r²SCAN predicts that La_Sn in dizinc stannate (P4₁22, tetragonal) (remark: this charge state isn't settled) has a net atomic charge of La from Bader analysis, defect charge state +1 of 2.06 e.